First-principles data

formula  system  functional  remark  result
β-Si₃N₄(0001) with 6.0 × 10¹⁴ NH₂/cm² and 6.0 × 10¹⁴ NH/cm²  etch step (*N)2SiF2 + HF(g) + iPrOH(g) → (*N)SiF3 + *NH + CH3(CH(CH3)(OH))(g) (HF breaking the Si-N back bond, with iPrOH as the proton's relay; once the site has reacted with 1 HF; the site also has a dative bond to *NH2), lateral cell size: 1.50 nm²  transition-state theory on rev-vdW-DF2//r2SCAN+rVV10  r2SCAN+rVV10 missed its lab check on barriers; a lower adsorbed state, with the proton already passed, may exist; a lower path may exist  log10 of the rate constant of crossing the barrier in s⁻¹ (from the adsorbed state, 25 °C) -10.6; log10 of the rate constant of crossing the barrier in s⁻¹ (from the adsorbed state, 250 °C) -0.7; log10 of the rate constant of crossing the barrier in s⁻¹ (from the adsorbed state, 600 °C) 4.6
clean Si(001)-2×1  reaction Si2H6(g) → Si2H5* + H* (dissociative adsorption; Si2H5 goes to the Si atom and H to the As atom) at the two atoms of one dimer (bare Si and bare As), 2.36 nm² cell  transition-state theory on rev-vdW-DF2//r2SCAN+rVV10  r2SCAN+rVV10 missed its lab check on barriers; a lower path may exist  log10 of the rate constant of crossing the barrier in s⁻¹ (from the adsorbed state, 800 °C) 8.0; log10 of the rate constant of crossing the barrier in s⁻¹ (from the adsorbed state, 1000 °C) 8.7
Pt(111) with 3.7 F per nm² on its terrace  etch step *PtF + *F → PtF2(g) (the Pt is an adatom, and takes F from the terrace), 1.07 nm² cell  transition-state theory on r2SCAN+rVV10  not checked against measurements; a higher saddle may lie on the way; its electronic state is in doubt; the products lie above the transition state  log10 of the rate constant of crossing the barrier in s⁻¹ (25 °C) 7.1; log10 of the rate constant of crossing the barrier in s⁻¹ (250 °C) 9.2; log10 of the rate constant of crossing the barrier in s⁻¹ (600 °C) 10.4
bare silicon (001) wafer surface, 2×1 reconstructed  reaction GeH4(g) → GeH3* + H* (dissociative adsorption; GeH3 goes to the Ga atom and H to the Si atom) at the two atoms of one dimer (bare Si and bare Ga), 2.36 nm² simulation cell  transition-state theory on HSE06-D3(BJ)//r2SCAN+rVV10  r2SCAN+rVV10 missed its lab check on barriers  log10 of the rate constant of crossing the barrier in s⁻¹ (from the adsorbed state, 800 °C) 10.3; log10 of the rate constant of crossing the barrier in s⁻¹ (from the adsorbed state, 1000 °C) 10.8
H-terminated GaN(0001)  reaction H* + H* → H2(g) (recombinative desorption) at two neighbouring top atoms (Sc-H and Ga-H), 0.75 ML H coverage, 1.05 nm² surface cell  transition-state theory on r2SCAN+rVV10  this method missed its lab check on barriers  log10 of the rate constant of crossing the barrier in s⁻¹ (700 °C) 7.7; log10 of the rate constant of crossing the barrier in s⁻¹ (900 °C) 8.6; log10 of the rate constant of crossing the barrier in s⁻¹ (1100 °C) 9.2
α-cristobalite SiO₂(101) with single silanols (one OH per surface Si) at 4.9 per nm²  reaction O-SiCl3* + NH3 → O-SiCl2(NH2)* + HCl (co-reactant's ligand exchange; following O-H* + SiCl4 → O-SiCl3* + HCl; the grafted Si is bonded to one O of the surface), 1.63 nm² simulation cell  transition-state theory on r2SCAN+rVV10  this method missed its lab check on barriers; the products lie above the transition state  log10 of the rate constant of crossing the barrier in s⁻¹ (from the adsorbed state, 300 °C) 8.0; log10 of the rate constant of crossing the barrier in s⁻¹ (from the adsorbed state, 400 °C) 8.8
clean Si(001)-2×1, with one Sn atom just under the site  reaction GeH4(g) → GeH3* + H* (dissociative adsorption) at the two atoms of one dimer (bare Si and bare Si), 2.36 nm² cell  transition-state theory on rev-vdW-DF2//r2SCAN+rVV10  r2SCAN+rVV10 missed its lab check on barriers  log10 of the rate constant of crossing the barrier in s⁻¹ (from the adsorbed state, 800 °C) 10.7; log10 of the rate constant of crossing the barrier in s⁻¹ (from the adsorbed state, 1000 °C) 11.0
bare Ir(111)  reaction NMe2* → NMe* + CH3* (ligand's decomposition on a metal; following HNMe2 → NMe2* + H), 1.02 nm² cell  transition-state theory on rev-vdW-DF2//r2SCAN+rVV10  -  log10 of the rate constant of crossing the barrier in s⁻¹ (100 °C) -6.7; log10 of the rate constant of crossing the barrier in s⁻¹ (200 °C) -2.4; log10 of the rate constant of crossing the barrier in s⁻¹ (300 °C) 0.4; log10 of the rate constant of crossing the barrier in s⁻¹ (400 °C) 2.4
clean Si(001)-2×1 with a single Ge atom immediately beneath the site  reaction GeH4(g) → GeH3* + H* (dissociative adsorption) at the two atoms of one dimer (bare Si and bare Si), 2.36 nm² simulation cell  transition-state theory on rev-vdW-DF2//r2SCAN+rVV10  r2SCAN+rVV10 missed its lab check on barriers  log10 of the rate constant of crossing the barrier in s⁻¹ (from the adsorbed state, 800 °C) 10.6; log10 of the rate constant of crossing the barrier in s⁻¹ (from the adsorbed state, 1000 °C) 10.8
H-terminated Si(001)-(2×1) with one P atom in the nearest equivalent surface site not bonded to the reaction site  reaction H* + H* → H2(g) (recombinative desorption) at neighbouring atoms of two dimers in one row (Si-H and Si-H), P without H, 2.36 nm² supercell  transition-state theory on RPBE//r2SCAN+rVV10  r2SCAN+rVV10 missed its lab check on barriers  log10 of the rate constant of crossing the barrier in s⁻¹ (400 °C) -1.7; log10 of the rate constant of crossing the barrier in s⁻¹ (600 °C) 1.9; log10 of the rate constant of crossing the barrier in s⁻¹ (800 °C) 4.2; log10 of the rate constant of crossing the barrier in s⁻¹ (1000 °C) 5.8
HfF₄(100) slab  ligand transfer F* + AlCl(CH3)2 → Cl* + AlF(CH3)2, which hands Cl to a top Hf atom (originally bonded to 6 F), in-plane supercell area: 1.52 nm2  transition-state theory on ωB97M-V//r2SCAN+rVV10  r2SCAN+rVV10 missed its lab check on barriers; a higher saddle may lie on the way; a lower path may exist; the products lie above the transition state  log10 of the rate constant of crossing the barrier in s⁻¹ (from the adsorbed state, 150 °C) 9.8; log10 of the rate constant of crossing the barrier in s⁻¹ (from the adsorbed state, 250 °C) 10.3; log10 of the rate constant of crossing the barrier in s⁻¹ (from the adsorbed state, 350 °C) 10.7
hydrogen-covered (110) surface of silicon  reaction SnCl2(g) + H* → SnHCl2* (insertion in a surface bond) at a surface Si atom, computational cell spanning 1.25 nm^2  transition-state theory on r2SCAN+rVV10  not checked against measurements  log10 of the rate constant of crossing the barrier in s⁻¹ (from the adsorbed state, 800 °C) 5.0; log10 of the rate constant of crossing the barrier in s⁻¹ (from the adsorbed state, 1000 °C) 6.2
Ge(100)-(2×1) with H-Ge-Ge-H surface dimers  reaction Ge-H* + TiCl4 → Ge-TiCl3* + HCl (ligand exchange on a hydrogen-ended surface), 1.28 nm² simulation cell  transition-state theory on HSE06-D3(BJ)//r2SCAN+rVV10 with a ωB97M-V cluster correction  not checked against measurements  log10 of the rate constant of crossing the barrier in s⁻¹ (from the adsorbed state, 300 °C) 0.0; log10 of the rate constant of crossing the barrier in s⁻¹ (from the adsorbed state, 400 °C) 1.9
AlN(101̄0) fully covered by NH₂ on the top Al sites and H on the top N sites, one per site  reaction N-AlEt2* + N2H4 → N-AlEt(NHNH2)* + C2H6 (co-reactant's ligand exchange; following N-H* + AlEt3 → N-AlEt2* + C2H6; the grafted Al is bonded to one N and one NH2 of the surface), 0.93 nm² simulation cell  transition-state theory on ωB97M-V//r2SCAN+rVV10  r2SCAN+rVV10 missed its lab check on barriers  log10 of the rate constant of crossing the barrier in s⁻¹ (from the adsorbed state, 100 °C) -8.4; log10 of the rate constant of crossing the barrier in s⁻¹ (from the adsorbed state, 200 °C) -4.0; log10 of the rate constant of crossing the barrier in s⁻¹ (from the adsorbed state, 300 °C) -1.1; log10 of the rate constant of crossing the barrier in s⁻¹ (from the adsorbed state, 400 °C) 0.9
hydroxylated bixbyite Y₂O₃(111) (3.1 bridging OH nm⁻²)  reaction OH* + aniline → NHPh* + H2O (surface group's replacement), 1.94 nm² simulation cell  transition-state theory on ωB97M-V//r2SCAN+rVV10  not checked against measurements; a higher saddle may lie on the way; the product isn't quite the equation's; the products lie above the transition state  log10 of the rate constant of crossing the barrier in s⁻¹ (from the adsorbed state, 100 °C) 1.6; log10 of the rate constant of crossing the barrier in s⁻¹ (from the adsorbed state, 200 °C) 4.1; log10 of the rate constant of crossing the barrier in s⁻¹ (from the adsorbed state, 300 °C) 5.7; log10 of the rate constant of crossing the barrier in s⁻¹ (from the adsorbed state, 400 °C) 6.8
unmodified α-Al₂O₃(0001) surface  etch step *OH + *OH → *O + H2O(g) (H2O forming from OH and a neighbouring OH; once the site has reacted with 2 HCl), in-plane supercell area: 1.37 nm2  transition-state theory on ωB97M-V//r2SCAN+rVV10  not checked against measurements; the initial surface may have a lower form; the products lie above the transition state  log10 of the rate constant of crossing the barrier in s⁻¹ (25 °C) -12.4; log10 of the rate constant of crossing the barrier in s⁻¹ (250 °C) -1.1; log10 of the rate constant of crossing the barrier in s⁻¹ (600 °C) 4.8
bare hexagonal La2O3(0001)  reaction HfCl4 → HfCl3* + Cl* (dissociative adsorption), 1.20 nm² cell  transition-state theory on ωB97M-V//r2SCAN+rVV10  r2SCAN+rVV10 missed its lab check on barriers; a lower path may exist; the saddle may be that of another motion  log10 of the rate constant of crossing the barrier in s⁻¹ (from the adsorbed state, 100 °C) 1.4; log10 of the rate constant of crossing the barrier in s⁻¹ (from the adsorbed state, 200 °C) 3.7; log10 of the rate constant of crossing the barrier in s⁻¹ (from the adsorbed state, 300 °C) 5.2; log10 of the rate constant of crossing the barrier in s⁻¹ (from the adsorbed state, 400 °C) 6.3
otherwise bare InP(001)-(2×4) with surface heterodimers  reaction CH3* + H* → CH4(g) (recombinative desorption) at the two atoms of one dimer (In-CH3 and P-H), 2.77 nm² simulation cell  transition-state theory on RPBE//r2SCAN+rVV10  r2SCAN+rVV10 missed its lab check on barriers  log10 of the rate constant of crossing the barrier in s⁻¹ (400 °C) 1.5; log10 of the rate constant of crossing the barrier in s⁻¹ (550 °C) 3.5; log10 of the rate constant of crossing the barrier in s⁻¹ (700 °C) 5.0
otherwise H-terminated 4H-SiC(0001̄)  reaction SiH3* → SiH2* + H* (decomposition of an adsorbed fragment; the group's H moves to a surface C atom that is two bonds from its site) at two neighbouring top atoms (C-SiH3 and bare C), 0.98 nm² simulation cell  transition-state theory on HSE06-D3(BJ)//r2SCAN+rVV10  r2SCAN+rVV10 missed its lab check on barriers  log10 of the rate constant of crossing the barrier in s⁻¹ (1100 °C) 10.5; log10 of the rate constant of crossing the barrier in s⁻¹ (1350 °C) 10.8; log10 of the rate constant of crossing the barrier in s⁻¹ (1600 °C) 11.1
amorphous HfO₂ with 6.7 F/nm²  ligand transfer F* + HCl → Cl* + HF, which hands Cl to a top Hf atom (originally bonded to 5 F and 1 O), in-plane supercell area: 1.19 nm2  transition-state theory on RPBE//r2SCAN+rVV10  r2SCAN+rVV10 missed its lab check on barriers; a lower path may exist; a more strongly bound state lies off this path; one patch of a glass that a learned potential made; the barrier may be largely the molecule's release from another site; the products lie above the transition state; the surface is metastable, as it has a lower form  log10 of the rate constant of crossing the barrier in s⁻¹ (from the adsorbed state, 150 °C) 6.2
OH-covered a-InGaZnO₄ with 6.9 OH nm⁻²  reaction O-SiH2I* + H2O → O-SiH2(OH)* + HI (co-reactant's ligand exchange; following O-H* + SiH2I2 → O-SiH2I* + HI; the grafted Si is bonded to one O of the surface), 1.16 nm² simulation cell  transition-state theory on r2SCAN+rVV10  this method missed its lab check on barriers; a higher saddle may lie on the way; a lower path may exist; one patch of a glass that a learned potential made; the products lie above the transition state  log10 of the rate constant of crossing the barrier in s⁻¹ (from an intermediate, 400 °C) 6.4
hydroxylated β-Ga2O3(010), with 5.8 terminal OH and 5.8 bridging OH per nm²  etch step *Ga + *OH + HF(g) → *Ga-F + H2O(g) (HF turning OH into H2O), 1.37 nm² cell  transition-state theory on rev-vdW-DF2//r2SCAN+rVV10  not checked against measurements; the products lie above the transition state  log10 of the rate constant of crossing the barrier in s⁻¹ (from the adsorbed state, 25 °C) 8.7; log10 of the rate constant of crossing the barrier in s⁻¹ (from the adsorbed state, 250 °C) 10.5; log10 of the rate constant of crossing the barrier in s⁻¹ (from the adsorbed state, 600 °C) 11.5
clean Rh(111)  reaction Co(C5H5)(CO)* → Co(C5H5)* + CO* (further dissociation; following CoCp(CO)2 → Co(C5H5)(CO)* + CO*; the grafted Co is bonded to three Rh of the surface), 0.99 nm² simulation cell  transition-state theory on r2SCAN+rVV10  not checked against measurements; r2SCAN+rVV10's magnetism here may be an artefact  log10 of the rate constant of crossing the barrier in s⁻¹ (100 °C) 10.2; log10 of the rate constant of crossing the barrier in s⁻¹ (200 °C) 11.0; log10 of the rate constant of crossing the barrier in s⁻¹ (300 °C) 11.5; log10 of the rate constant of crossing the barrier in s⁻¹ (400 °C) 11.8
bare rutile SnO₂(110) slab  etch step Cl2(g) → Cl (on 1 O) + Cl (on 1 Sn) (Cl2 breaking its Cl-Cl bond), lateral cell size: 1.29 nm²  transition-state theory on rev-vdW-DF2//r2SCAN+rVV10  not checked against measurements; sensitive to the slab's thickness  log10 of the rate constant of crossing the barrier in s⁻¹ (from the adsorbed state, 25 °C) 10.2; log10 of the rate constant of crossing the barrier in s⁻¹ (from the adsorbed state, 250 °C) 11.1; log10 of the rate constant of crossing the barrier in s⁻¹ (from the adsorbed state, 600 °C) 11.5